- wurtzite ZnO (P63mc), As on O's site, charge -1, no free-carrier scattering, 1e20 defects/cm³, 300 K, relaxation-time approximation: HSE06 (partly with r2SCAN force constants) + T-matrix and Boltzmann transport (remark: the same calculation in r2SCAN missed its lab check on dopants that give free carriers; the defect's scattering is probably a little low) frequency below which phonons carry 50% of the heat 1.8 THz, phonon mean free path (MFP) at which cumulative κ reaches 50% of the total 90 nm
- beta-gallium(III) oxide (C2/m), Sn incorporated on the Ga sublattice, 1×10²⁰ cm⁻³ defects of charge +1 on octahedral gallium sites, 300 K, within the RTA, free-carrier scattering omitted: HSE06 (partly with r2SCAN force constants) + T-matrix and Boltzmann transport (remark: the same calculation in r2SCAN missed its lab check on dopants that give free carriers; the defect's scattering is probably a little low) frequency below which phonons carry 50% of the heat 2.2 THz, phonon mean free path (MFP) at which cumulative κ reaches 50% of the total 74 nm
- zinc-blende GeSi, Ga incorporated on the Si sublattice, ordered structure, -1 charge state, defect concentration 1×10²⁰ cm⁻³, 300 K, RTA, electron-phonon scattering neglected: PBEsol (partly with r2SCAN force constants) + T-matrix and Boltzmann transport (remark: the same calculation in r2SCAN missed its lab check on dopants that give free carriers; the real, disordered material conducts heat much less well) frequency below which phonons carry 50% of the heat 1.6 THz, phonon mean free path (MFP) at which cumulative κ reaches 50% of the total 900 nm
- GaP (gallium phosphide), Zn incorporated on the Ga sublattice, -1 charge state, 1 × 10²⁰ defects per cm³, at 300 K within the relaxation time approximation, excluding scattering by free carriers: r2SCAN + T-matrix and Boltzmann transport (remark: this method missed its lab check on dopants that give free carriers; the defect's scattering is probably a little low) frequency below which phonons carry 50% of the heat 2.0 THz, phonon mean free path (MFP) at which cumulative κ reaches 50% of the total 790 nm
- diamond (carbon), substitutional B, neutral charge state, 1 unpaired electron, defect concentration 1 × 10²⁰ cm⁻³, T = 300 K, RTA: HSE06 (partly with r2SCAN force constants) + T-matrix and Boltzmann transport (remark: the same calculation in r2SCAN missed its lab check; leaves out scattering by the defect's spin or reorientation; the change in the bonds probably reaches beyond the atoms calculated; rough, as its electronic state depends on the k-points; the force constants are rough) frequency below which phonons carry 50% of the heat 9.4 THz, phonon mean free path (MFP) at which cumulative κ reaches 50% of the total 740 nm
- BN (boron nitride) (F-43m), Ru incorporated on the B sublattice, +1 charge state, 1 × 10²⁰ defects per cm³, at 300 K within the relaxation time approximation, excluding scattering by free carriers: HSE06 (partly with r2SCAN force constants) + T-matrix and Boltzmann transport (remark: the same calculation in r2SCAN missed its lab check on dopants that give free carriers; the defect's scattering is probably a little low; from a small supercell, whose images affect the defect strongly) frequency below which phonons carry 50% of the heat 12 THz, phonon mean free path (MFP) at which cumulative κ reaches 50% of the total 110 nm
- β-silicon nitride, Sn incorporated on the Si sublattice, 1E20 defects/cm3 of charge -2, Sn shifted off its lattice site (interstitial-like, adjacent vacancy), no phonon scattering by carriers, single-mode RTA, 300 K: PBEsol (partly with r2SCAN force constants) + T-matrix and Boltzmann transport (remark: the same calculation in r2SCAN missed its lab check on dopants that give free carriers; the defect's scattering is probably a little low; this method makes the pure crystal's conductivity far too high) frequency below which phonons carry 50% of the heat 3.8 THz, phonon mean free path (MFP) at which cumulative κ reaches 50% of the total 76 nm
- bixbyite indium(III) oxide, H incorporated on the O sublattice, +1 charge state, 1 × 10²⁰ defects per cm³, at 300 K within the relaxation time approximation, excluding scattering by free carriers: r2SCAN + T-matrix and Boltzmann transport (remark: this method missed its lab check on dopants that give free carriers; the defect's scattering is probably a little low; rough, as an atom is too loosely held to be harmonic) frequency below which phonons carry 50% of the heat 1.2 THz, phonon mean free path (MFP) at which cumulative κ reaches 50% of the total 170 nm
- InP (indium phosphide), Sb incorporated on the In sublattice, uncharged defects at 1E20/cm3, 300 K, relaxation-time approx.: PBEsol (partly with r2SCAN force constants) + T-matrix and Boltzmann transport (remark: the same calculation in r2SCAN missed its lab check; from a small supercell, whose images affect the defect strongly; the force constants are rough) frequency below which phonons carry 50% of the heat 1.7 THz, phonon mean free path (MFP) at which cumulative κ reaches 50% of the total 130 nm
- 4H-silicon carbide, Co incorporated on the Si sublattice, 4H structure at 300 K, h site of the Si sublattice, defect charge +1, 1 × 10^20 defects per cm³, scattering by free carriers omitted, single-mode RTA: HSE06 (partly with r2SCAN force constants) + T-matrix and Boltzmann transport (remark: the same calculation in r2SCAN missed its lab check on dopants that give free carriers; the defect's scattering is probably a little low; from a small supercell, whose images affect the defect strongly) frequency below which phonons carry 50% of the heat 3.3 THz, phonon mean free path (MFP) at which cumulative κ reaches 50% of the total 1400 nm
- GaAs (gallium arsenide), H incorporated on the As sublattice, 1E20 defects/cm3 of charge -2, H shifted off its lattice site (interstitial-like, adjacent vacancy), no phonon scattering by carriers, single-mode RTA, 300 K: HSE06 (partly with r2SCAN force constants) + T-matrix and Boltzmann transport (remark: the same calculation in r2SCAN missed its lab check on dopants that give free carriers; the defect's scattering is probably a little low; may not be converged in the phonon mesh; from a small supercell, whose images affect the defect strongly; rough, as an atom is too loosely held to be harmonic) frequency below which phonons carry 50% of the heat 2.5 THz, phonon mean free path (MFP) at which cumulative κ reaches 50% of the total 19 nm
- GaSb (gallium antimonide), B incorporated on the Ga sublattice, uncharged defects at 1E20/cm3, 300 K, relaxation-time approx.: HSE06 (partly with r2SCAN force constants) + T-matrix and Boltzmann transport (remark: the same calculation in r2SCAN missed its lab check) frequency below which phonons carry 50% of the heat 1.1 THz, phonon mean free path (MFP) at which cumulative κ reaches 50% of the total 640 nm